{"compound": "MgZn5O6", "space_group": "P31m", "system": "-2.25% biaxial strain in the (0001) plane", "method": "LDA", "CBM effective mass [m₀]": 0.18}
{"compound": "Y2GeSiO7", "space_group": "#12", "method": "r2SCAN", "CBM effective mass [m₀]": 0.49}
{"compound": "ordered Sn0.5Si0.5O2", "space_group": "#109", "method": "PBE", "CBM effective mass [m₀]": 0.26}
{"compound": "K2GeBr6", "space_group": "#14", "method": "LAK", "CBM effective mass [m₀]": 0.54}